Simulation summary

PBEsol predicts that the solute element Ru at the (111)-oriented free surface of Rh [Fm-3m, no. 225] (unreconstructed stepped (332) surface, 12.3 Å wide terraces, close-packed B steps with triangular microfacets, one step-edge Rh replaced by Ru every 8.0 Å along the edge) has a magnetic moment of Ru of 0.0 μB.